Computed values

ordered Hf<sub>0.5</sub>Zr<sub>0.5</sub>O<sub>2</sub> (P2<sub>1</sub>, No. 4), point defect Pd<sub>Zr</sub>, chemically ordered alloy
functional: hybrid DFT (HSE06)
remark: less sure for a partly filled d or f shell; the host's gap may be too narrow
E(2+/0) - E<sub>VBM</sub>: 1.01 eV
E<sub>CBM</sub> - E(2+/0): 4.72 eV
E(0/-) - E<sub>VBM</sub>: 1.97 eV
E<sub>CBM</sub> - E(0/-): 3.77 eV
E(-/2-) - E<sub>VBM</sub>: 2.73 eV
E<sub>CBM</sub> - E(-/2-): 3.00 eV

HfO2 (Pca21), Al on Hf's site next to N on O's site, charge +3, spin 1/2, on the O site with 3 Hf at a mean 2.10 Å, about C1 symmetry, nucleus: Al with 4 O at 1.79 to 1.89 Å, 1 N at 1.95 Å and 2 Hf at 2.89 to 2.91 Å, part of the defect, 1.95 Å from the atom with the most spin
functional: r2SCAN on HSE06 geometries
remark: the electron may be partly the host's own
²⁷Al C<sub>Q</sub>: 12.6 MHz
∫(ρ↑ − ρ↓) dV over the atom's Voronoi cell: 0.016 electrons

AlP (F-43m), Si on P's site at the P core of the 30° Shockley partial, Burgers vector 1/6⟨112⟩, line along ⟨110⟩, glide plane (111), core structure: glide set, with its core atoms paired along the line, one defect per 15.5 Å of line
functional: HSE06 on r2SCAN geometries
remark: the same calculation in r2SCAN missed its lab check in Si; includes the potential of a charged line, which depends on the cell
defect–dislocation binding energy for q = -1, positive for attraction: 1.13 eV

reaction MoH2Cp2* → MoH2(Cp)* + (Cp)* on Si-terminated Mo5Si3(110)
functional: RPBE//rev-vdW-DF2
remark: the saddle has no imaginary mode on a rigid slab; DFT didn't follow the whole path
E<sub>TS</sub> relative to the gas-phase reactant: 0.38 eV

P vacancy near the pseudomorphic In<sub>0.5</sub>Ga<sub>0.5</sub>As/InP(001) interface, 2.3 Å deep in InP, measured from interface 1, 4-fold coordinated by In
functional: hybrid DFT (HSE06)
remark: one site in one model; a metastable level; this method missed its lab check; includes rebonding
ε<sub>vert</sub>(0→-1) − E<sub>VBM</sub>(In<sub>0.5</sub>Ga<sub>0.5</sub>As): 0.97 eV
Franck-Condon relaxation energy in charge state -1 after the vertical transition from 0: 0.46 eV
ε<sub>vert</sub>(-1→0) − E<sub>VBM</sub>(In<sub>0.5</sub>Ga<sub>0.5</sub>As): 0.13 eV
Franck-Condon relaxation energy in charge state 0 after the vertical transition from -1: 0.38 eV
ΔQ (0/-1): 14.2 amu^½ Å

the aqueous oxidation of the Si-C bond of Si(OSiH3)(OH)2-CH3 (a cluster model of a low-k organosilicate) by H2O2, 3 further explicit waters, etchant at 1 mol/L, multistep oxidation
functional: PBE0-D3(BJ)/SMD//B3LYP-D4
remark: this method missed its lab check; in ωB97M-V/SMD it lies below a neighboring minimum, so is no barrier from that side
ΔG‡(TS1) relative to separated reactants (Si–O formation + 2 H transfers, 25 °C): 92.2 kJ mol⁻¹

NbP (I41md), free-standing 0.66 nm thick (112) film, 6 atomic layers, unlike faces with the top one Nb-terminated, with 3.4 N atoms/nm² adsorbed in an ordered layer on the top face
functional: PBEsol on rescaled r2SCAN geometries
remark: this method missed its lab check on elements' work functions
average work function of the top and bottom surfaces: 4.60 eV

zinc-blende GaP (F-43m), As on P's site next to a vacancy of P, in the lowest form on its migration path
functional: DFT (PBEsol)
remark: not checked against measurements
lowest eigenvalue of the elastic dipole tensor in charge state +1, with the Fermi level at the VBM (positive for lattice expansion): -6.9 eV
intermediate principal value of the elastic dipole tensor (positive = expansive) for charge state +1, Fermi level at the VBM: -0.2 eV
largest principal value of the elastic dipole tensor in charge state +1 with the Fermi level at the VBM (positive for lattice expansion): 1.3 eV

alpha-Al<sub>2</sub>O<sub>3</sub>, Ga<sub>Al</sub>–V<sub>O</sub>, charge -2, atom: Ga with 4 O at 2.13 to 2.73 Å and 3 Al at 2.33 to 2.65 Å, part of the defect
functional: HSE06 ΔSCF on r2SCAN geometries
remark: such values missed their lab check, which had only other elements
Ga 2p XPS chemical shift vs. Ga on the Al site (q = 0): -2.88 eV

thermal ALD of CuAl2 on Al-terminated θ-CuAl2(001) from Cu(P(CH3)3)(acac), then Al(CH3)3, doses: 10 Pa for 2 s then 100 Pa for 10 s, with 5 s purges, acac: acetylacetonate
functional: a mean-field microkinetic model on rev-vdW-DF2 (worse than guessing on published processes)
remark: this model missed its lab check; the precursor already loosens a ligand as it lands; the model has no sink for the precursor's carbon, so any that stays limits growth; saturation is unsure, as dense layers rebuild the surface; no growth of CuAl2, with solid Al2O3 favoured; that may be false, as this functional puts deposition too far uphill
net Al gain per ALD cycle at a substrate temperature of 100 °C: 0.00 atoms/nm²
net Cu gain per ALD cycle at a substrate temperature of 100 °C: 0.012 atoms/nm²

diamond cubic Si (Fd-3m, No. 227), Te<sub>Si</sub>–O<sub>i</sub>, N↑ − N↓ equivalent to 1 μB at q = +1 and 0 μB at q = 0
functional: hybrid DFT (HSE06)
remark: depends on the cell's size; such barriers missed their lab check, and real ones can be far lower
electron capture barrier from Marcus theory (initial charge state +1): 0.13 eV

one Co atom adsorbed on two Ru monolayers grown pseudomorphically on Ir(111)
functional: RPBE
remark: the same calculation in r2SCAN+rVV10 missed its lab check on metal adatoms; the added element's arrangement is assumed
E<sub>ads</sub> (vs. isolated atom, negative = bound): -3.561 eV

GaAl3P4 (P-43m), Si on P's site, an ordered alloy
functional: DD-RSH-CAM
remark: this method missed its lab check
E(+/0) - E<sub>VBM</sub>: 0.31 eV
E<sub>CBM</sub> - E(+/0): 2.15 eV
E(0/-) - E<sub>VBM</sub>: 0.74 eV
E<sub>CBM</sub> - E(0/-): 1.72 eV

α-Ga<sub>2</sub>O<sub>3</sub> (R-3c) doped with Nb on 3.12% of the Ga sites (1.3×10²¹ cm⁻³), periodic dopants in the neutral charge state, lattice vectors of the r2SCAN-relaxed undoped host, spin-orbit effects omitted
functional: TASK on r2SCAN geometries
remark: not checked against measurements
dopant scattering strength for electrons 1.31 eV from the band edge at scattering vector 0.70 Å⁻¹, as rms matrix element times cell volume: 45 eV Å³

gaseous WO(PH2)Cl3
functional: ωB97X-D3(BJ)
μ: 0.60 D

reaction Ni(iPr-dad)2* → Ni(CH3CH(CH3)NCHCHNC(CH3)CH3)(iPr-dad)* + H* on Ni(111), iPr-dad: 1,4-diisopropyl-1,4-diazabutadiene
functional: harmonic transition-state theory on rev-vdW-DF2
remark: this method missed its lab check on barriers; close to its periodic image, so may depend on the cell's size; the barrier may be far too high, as the path may not begin at the reactant's lowest pose
log10 of the reverse rate constant in s⁻¹ at 300 °C, per site at unit coverages: -1.7

gaseous SiMe3Br, name: bromotrimethylsilane
functional: binary-encounter-Bethe (BEB) theory on G0W0 levels//ωB97X-D3(BJ)
remark: this method missed its lab check
maximum total ionisation cross section by electron impact: 17.3 Å²

the reaction Mo(N(CH3)2)4* → Mo(CH3NCH2)(N(CH3)2)3* + H* on Mo(321) precovered with 10.8 NH per nm², 1.67 nm² cell
functional: optB88-vdW//rev-vdW-DF2
remark: the same calculation in rev-vdW-DF2 missed its lab check on clean surfaces' barriers
activation energy from the adsorbed reactant: 0.89 eV
E<sub>TS</sub> relative to the gas-phase reactant: 0.00 eV

cubic Al (Fm-3m, No. 225), randomly distributed substitutional Cu on Al sites, c = 25.0/100 per lattice site
functional: DFT (PBEsol)
density ρ: 4.07 g/cm^3
volume change relative to the perfect crystal with the same number of lattice sites (uncertainty at least 0.5 percentage points): -9.1 %

reaction TiI4* → TiI3* + I* on Al-terminated γ-TiAl(110) precovered with 8.8 CH3 per nm², surface cell area 1.37 nm²
functional: rev-vdW-DF2
remark: this method missed its lab check on clean surfaces' barriers; the layer has a lower arrangement that the search missed; the surface itself rearranges; counts from the reactant's rearranged layer; the search may have missed a lower arrangement of the layer; may include a further rebuilding of the surface; the layer is metastable; any barrier to entering the layer is left out; DFT didn't follow the whole path
E<sub>TS</sub> relative to the gas-phase reactant: -0.24 eV

β-ZrF<sub>4</sub>(-111) slab, reaction ZrH* + 3 F* → Zr vacancy + ZrHF3(g) at a top Zr atom (originally bonded to 6 F), 1.80 nm² surface cell
functional: rev-vdW-DF2//r2SCAN+rVV10
remark: not checked against measurements
desorption energy (E<sub>des</sub>) of the etch product: 2.00 eV

monoclinic (P21/c) Hf0.5Zr0.5O2 with Al on 6.25% of the cation sites, Ti on 3.12% of the cation sites and compensating vacancies on 1.56% of the O sites, stress-free, one quasi-random Zr15Hf14Al2TiO63 cell
functional: HSE06 on r2SCAN+rVV10 geometries
remark: not checked against measurements
ΔE vs. Pca2_1: -58.8 meV per formula unit

the gas-phase dissociative ionization e⁻ + CrO2(NEtMe)2 → CrO(NEtMe)2 + O⁺ + 2 e⁻
functional: B2GP-PLYP-D3(BJ)//ωB97X-D3(BJ)
remark: not checked against measurements; the double hybrid and the other functionals disagree; spin-contaminated
thermochemical reaction threshold ΔE(0 K): 20.41 eV

NiGe (Pnma), MnP-type structure, axes b < a < c, in shear on (101) along [010], other stresses relaxed
functional: DFT (r2SCAN)
separation of the neighboring nickel atoms pulled apart most when sheared to 0% strain: 2.817 angstrom
separation of the neighboring nickel atoms pulled apart most when sheared to 1.4% strain: 2.838 angstrom
separation of the neighboring nickel atoms pulled apart most when sheared to 3.5% strain: 2.875 angstrom
separation of the neighboring nickel atoms pulled apart most when sheared to 7% strain: 2.973 angstrom
separation of the neighboring nickel atoms pulled apart most when sheared to 8.8% strain: 3.060 angstrom
separation of the neighboring nickel atoms pulled apart most when sheared to 10.5% strain: 3.198 angstrom

GaP (F-43m) with Te on 6.25% of the P sites (1.5×10²¹ cm⁻³), periodic array of neutral dopants, at the undoped r2SCAN lattice, no spin-orbit coupling
functional: HSE06 on r2SCAN geometries
remark: not checked against measurements
doping-induced energy shift of the bottom level of the split CB edge manifold: -0.222 eV
Bloch spectral weight of the lowest-lying level of the split CB edge: 75 %
energy of the second-lowest split conduction-band-edge level in the doped crystal relative to the undoped edge: 0.183 eV
unfolding weight of the second CBM sublevel in order of increasing energy: 23 %

the aqueous cleavage of the Sn-O bond of Sn(OH)3-OSn(OH)3 (a cluster model of SnO2) by acid hydrolysis with H3O⁺, 2 further explicit waters, etchant at 1 mol/L, hydrolysis
functional: ωB97M-V/SMD//B3LYP-D4
remark: this method missed its lab check; rough, as its top isn't a saddle; the metal has fewer neighbors than in many solids, so may react far more easily than its film; the metal may hold too few waters; ωB97M-V's barriers on metals are below measured ones; forms with a further bridge, which can be much lower, were left out
largest free energy barrier at 25 °C measured from the reactants or any preceding minimum: 48.8 kJ mol⁻¹
log10 k (Eyring, per bond, k in s⁻¹, 25 °C, 1 M etchant): 4.2

neutral Ti–O bond hydrolysis in Ti(OH)<sub>3</sub>–OTi(OH)<sub>3</sub> (TiO<sub>2</sub> cluster model) in water, no added explicit water, 1 mol L⁻¹ etchant, hydrolytic cleavage path
functional: ωB97M-V/SMD//B3LYP-D4
remark: this method missed its lab check; the change with temperature is unreliable; the metal has fewer neighbors than in many solids, so may react far more easily than its film; the metal may hold too few waters; ωB97M-V's barriers on metals are below measured ones; forms with a further bridge, which can be much lower, were left out
largest free energy barrier at 80 °C measured from the reactants or any preceding minimum: 51.7 kJ mol⁻¹
log10 of the Eyring rate constant per bond (s⁻¹) in pure water at 80 °C: 5.2
largest free energy barrier at 160 °C measured from the reactants or any preceding minimum: 60.1 kJ mol⁻¹
log10 of the Eyring rate constant per bond (s⁻¹) in pure water at 160 °C: 5.7

orthorhombic RhSi (Pnma, No. 62), Cl at a vacancy trap on the Rh sublattice, 4 Si and 1 Rh around the chlorine atom
functional: DFT (r2SCAN)
remark: rough, from a coarse k-mesh
defect relaxation volume: 10.6 Å^3

Ge atom occupying an Ru site in amorphous Ru<sub>72</sub>B<sub>28</sub>, sample mean, one value per site
functional: PBEsol on r2SCAN geometries
remark: not checked against measurements; a learned potential made the glass
substitutional formation energy referenced to bulk Ge and bulk Ru: -0.06 eV

a-SiO_x with x = 1.5 (simulation cell: Si<sub>44</sub>O<sub>66</sub>), one HF molecule, at one cell's bottleneck, in a ring of 7 Si and 5 O atoms, centred 2.05 Å from the nearest atom of the undisturbed glass, closest contact H to O 1.43 Å, at the transition state
functional: r2SCAN+rVV10
remark: the glass is a bond-switching model
atoms-in-molecules (AIM) net molecular charge: -0.07 e
molecular bond length: 0.973 angstrom
largest atomic displacement u<sub>max</sub> (glass atoms only): 0.47 angstrom
glass-network distortion energy ΔE<sub>dist</sub>: 0.41 eV

cleavage of the Si–Si bond in the Si cluster model SiH<sub>2</sub>(SiH<sub>3</sub>)-SiH<sub>3</sub> by HF in water, 1 additional explicit water molecule(s), etchant 1 mol/L, associative pathway
functional: PBE0-D3(BJ)/SMD//B3LYP-D4
remark: this method missed its lab check; a structure keeps a stray imaginary mode
ΔG of the adduct intermediate with respect to the separate reactants at 25 °C: 138.5 kJ mol⁻¹

amorphous SiO<sub>2</sub> with 4.1 OH/nm², reaction O-Si(OMe)3* + H2O → O-Si(OH)(OMe)2* + MeOH (co-reactant's ligand exchange; following O-H* + Si(OMe)4 → O-Si(OMe)3* + MeOH; the grafted Si is bonded to one O of the surface), 1.45 nm² surface cell
functional: r2SCAN+rVV10
remark: one patch of a glass that a learned potential made
Bader charge of reacting Si (TS): 3.34 e